PET-MAD-S 1.6 (machine-learned potential) predicts that MgCdS2 (P3m1) has a softest optical mode frequency at q = 0 (negative if unstable) of 65.64 cm-1. MACE-MPA-0 (machine-learned potential) gives InZn7N2 (P4/mmm) (remark: without LO-TO splitting) a highest optical phonon frequency at Γ of 436 cm-1. r²SCAN gives VAu4 (C2/m) (+1% biaxial strain in the (100) plane) a lattice parameter along the a axis of 9.189 Å, a unit-cell parameter b of 4.031 Å, a length of lattice vector c of 6.435 Å, a D_calc of 16.26 g/cm³, a nearest-neighbor distance averaged over all atoms of 2.843 Å and a shortest center-to-vertex distance in the V coordination polyhedron of 2.866 Å. HSE predicts that Mg2TaSe3 (P-3m1) has a calculated energy gap of 0.00 eV. r²SCAN predicts that Zn2MgSSe2 (P3m1) has a calculated energy gap of 0.34 eV. RPA@r2SCAN predicts that Cr3V3Sb2 (R32) has a formation energy of -0.13 eV atom⁻¹. HSE06+D3(BJ) predicts that C2H8N4O3 (P21/c) (at p = 2 GPa) has a calculated energy gap of 6.89 eV. r²SCAN gives Cd2PbK2Te4 (C2/m) (uniaxial strain ∥ [100]: -2%) an E_strained − E_unstrained of 1.947 meV per atom and a longitudinal stress in uniaxial tension (+) or compression (−) of -0.808 GPa. GGA-PBEsol predicts that CdSb2 (P-3m1) has a V/N of 27.1 Å^3/atom. rev-vdW-DF2 predicts that Sn4Zn3GeO8 (Pm) (at p = 3 GPa) has a V/N of 15.2 Å^3/atom. HSE predicts that Al4BAs5 (I-4m2) (cell parameters taken from Al4BP5) has a nearest-neighbor distance averaged over all atoms of 2.273 Å and an average distance from the As site to its 4 nearest neighbors of 2.296 Å. WC gives Re4TaTi (F-43m) a DOS near EF (about ±0.2 eV) of 1.260 states/eV per atom.